Calculated properties

formula	symmetry	functional	result
InCrSbO6	P4_2nm	r²SCAN+U	In 5s electron count per atom (filled states) 0.5; DOS-weighted average of E − E_VBM over occupied In 5s states -5.46 eV; In 5p electron count per atom (filled states) 0.7; DOS-weighted average of E − E_VBM over occupied In 5p states -3.85 eV; Cr 3d electron count per atom (filled states) 3.9; DOS-weighted average of E − E_VBM over occupied Cr 3d states -3.04 eV
NdGeBO5	P2_1/c	r2SCAN meta-GGA	B 2p electron count per atom (filled states) 1.0; DOS-weighted average of E − E_VBM over occupied B 2p states -4.83 eV; O 2p electron count per atom (filled states) 4.9; DOS-weighted average of E − E_VBM over occupied O 2p states -2.59 eV
Cu6Zn8Ga	R-3	r2SCAN meta-GGA	Ga 4p electron count per atom (filled states) 3.1; band center ε_4p − EF of occupied Ga states -3.68 eV
InGaO3	R-3	r2SCAN meta-GGA	In 5s electron count per atom (filled states) 0.5; DOS-weighted average of E − E_VBM over occupied In 5s states -4.51 eV; In 5p electron count per atom (filled states) 0.7; DOS-weighted average of E − E_VBM over occupied In 5p states -2.87 eV; Ga 4s electron count per atom (filled states) 0.5; DOS-weighted average of E − E_VBM over occupied Ga 4s states -5.23 eV
AgAlCr4S8	F-43m	r2SCAN meta-GGA	Ag 4d electron count per atom (filled states) 9.7; DOS-weighted average of E − E_VBM over occupied Ag 4d states -3.31 eV; Al 3p electron count per atom (filled states) 1.6; Cr 3d electron count per atom (filled states) 4.7; DOS-weighted average of E − E_VBM over occupied Cr 3d states -2.04 eV; S 3p electron count per atom (filled states) 4.7
Y4RhAu3	P4/mmm	r2SCAN meta-GGA	Y 4d electron count per atom (filled states) 2.1; band center ε_4d − EF of occupied Y states -2.57 eV; Rh 4d electron count per atom (filled states) 8.4; band center ε_4d − EF of occupied Rh states -2.32 eV; Au 5d electron count per atom (filled states) 9.6; band center ε_5d − EF of occupied Au states -5.11 eV
LaRuGa3	Pm-3m	r2SCAN meta-GGA	La 5d electron count per atom (filled states) 2.4; band center ε_5d − EF of occupied La states -2.44 eV; La 4f electron count per atom (filled states) 0.2; band center ε_4f − EF of occupied La states -1.32 eV; Ru 4d electron count per atom (filled states) 7.4; band center ε_4d − EF of occupied Ru states -1.77 eV
Na3ScF7	Cm	r2SCAN meta-GGA	Sc 3d electron count per atom (filled states) 1.0; band center ε_3d − EF of occupied Sc states -2.68 eV; F 2p electron count per atom (filled states) 5.6; band center ε_2p − EF of occupied F states -1.98 eV
La2IrPdP2	P-6m2	r2SCAN meta-GGA	Pd 4d electron count per atom (filled states) 9.2; band center ε_4d − EF of occupied Pd states -3.49 eV; P 3p electron count per atom (filled states) 3.8; band center ε_3p − EF of occupied P states -3.44 eV
ZrZnGa	Pnma	r2SCAN meta-GGA	Zr 4d electron count per atom (filled states) 3.3; band center ε_4d − EF of occupied Zr states -2.00 eV; Zn 3d electron count per atom (filled states) 9.9; band center ε_3d − EF of occupied Zn states -7.69 eV; Ga 4s electron count per atom (filled states) 1.3; band center ε_4s − EF of occupied Ga states -7.18 eV
Tl2Ag2PaSe4	C2/m	r²SCAN+rVV10	Tl 6s electron count per atom (filled states) 1.9; DOS-weighted average of E − E_VBM over occupied Tl 6s states -5.47 eV; Tl 6p electron count per atom (filled states) 1.0; Ag 4d electron count per atom (filled states) 9.8; DOS-weighted average of E − E_VBM over occupied Ag 4d states -4.67 eV; Pa 6d electron count per atom (filled states) 2.4
Ra2CdB6O12	R-3	r2SCAN meta-GGA	Cd 4d electron count per atom (filled states) 10; DOS-weighted average of E − E_VBM over occupied Cd 4d states -5.59 eV; B 2p electron count per atom (filled states) 1.1; DOS-weighted average of E − E_VBM over occupied B 2p states -5.00 eV; O 2p electron count per atom (filled states) 5.0; DOS-weighted average of E − E_VBM over occupied O 2p states -2.97 eV
C12H14CoN4O6	P-1	r²SCAN+rVV10	N 2p electron count per atom (filled states) 3.3; DOS-weighted average of E − E_VBM over occupied N 2p states -5.01 eV; H 1s electron count per atom (filled states) 0.6; DOS-weighted average of E − E_VBM over occupied H 1s states -6.59 eV
Pt2NbGa	P6_3/mmc	r2SCAN meta-GGA	Ga 4p electron count per atom (filled states) 2.4; band center ε_4p − EF of occupied Ga states -4.41 eV
P4O6S4	I-4c2	r²SCAN+rVV10	P 3p electron count per atom (filled states) 1.5; DOS-weighted average of E − E_VBM over occupied P 3p states -6.85 eV; O 2p electron count per atom (filled states) 4.8; DOS-weighted average of E − E_VBM over occupied O 2p states -5.57 eV; S 3p electron count per atom (filled states) 4.4; DOS-weighted average of E − E_VBM over occupied S 3p states -1.47 eV
Cu3In2GaSe6	C2	r2SCAN meta-GGA	Cu 3d electron count per atom (filled states) 9.8; DOS-weighted average of E − E_VBM over occupied Cu 3d states -1.80 eV; In 5s electron count per atom (filled states) 1.1; DOS-weighted average of E − E_VBM over occupied In 5s states -6.65 eV; In 5p electron count per atom (filled states) 1.5; Ga 4s electron count per atom (filled states) 1.1
PbTiO3	P2/c	r2SCAN meta-GGA	Pb 6s electron count per atom (filled states) 1.8; DOS-weighted average of E − E_VBM over occupied Pb 6s states -5.44 eV; Pb 6p electron count per atom (filled states) 1.0; DOS-weighted average of E − E_VBM over occupied Pb 6p states -2.88 eV; Ti 3d electron count per atom (filled states) 2.1; DOS-weighted average of E − E_VBM over occupied Ti 3d states -3.25 eV
Ba2GaTeSe5	Cmc21	r²SCAN+rVV10	Ba 5p electron count per atom (filled states) 6.0; band center ε_5p − EF of occupied Ba states -13.41 eV; Ga 4s electron count per atom (filled states) 1.1; band center ε_4s − EF of occupied Ga states -7.60 eV; Ga 4p electron count per atom (filled states) 1.8; Te 5s electron count per atom (filled states) 1.9
Am5CmN6	C2/m	r2SCAN meta-GGA	Am 6d electron count per atom (filled states) 1.4; band center ε_6d − EF of occupied Am states -2.65 eV; Am 5f electron count per atom (filled states) 6.3; band center ε_5f − EF of occupied Am states -0.73 eV; occupation number n_6d per Cm atom 1.5; mean energy of the occupied curium 6d states measured from EF -2.59 eV
TlHgScCl6	P-31c	r²SCAN+rVV10	Tl 6s electron count per atom (filled states) 2.0; DOS-weighted average of E − E_VBM over occupied Tl 6s states -2.77 eV; Tl 6p electron count per atom (filled states) 0.7; Hg 5d electron count per atom (filled states) 10; DOS-weighted average of E − E_VBM over occupied Hg 5d states -5.52 eV; Sc 3d electron count per atom (filled states) 1.5
Ti2CoIr2CuGa2	P-4m2	r2SCAN meta-GGA	Ti 3d electron count per atom (filled states) 2.9; band center ε_3d − EF of occupied Ti states -2.65 eV; Co 3d electron count per atom (filled states) 7.8; band center ε_3d − EF of occupied Co states -2.40 eV; Ir 5d electron count per atom (filled states) 8.0; band center ε_5d − EF of occupied Ir states -3.41 eV
CrTiV2O6	R3	r²SCAN+U	O 2p electron count per atom (filled states) 5.0; DOS-weighted average of E − E_VBM over occupied O 2p states -5.11 eV
Y11In9Ga4	Cmmm	r2SCAN meta-GGA	Ga 4s electron count per atom (filled states) 1.1; band center ε_4s − EF of occupied Ga states -6.52 eV; Ga 4p electron count per atom (filled states) 2.4; band center ε_4p − EF of occupied Ga states -2.29 eV
RaSiAs2	I-42d	r²SCAN+rVV10	Si 3p electron count per atom (filled states) 2.5; As 4s electron count per atom (filled states) 1.7; DOS-weighted average of E − E_VBM over occupied As 4s states -10.68 eV; As 4p electron count per atom (filled states) 4.1; DOS-weighted average of E − E_VBM over occupied As 4p states -2.61 eV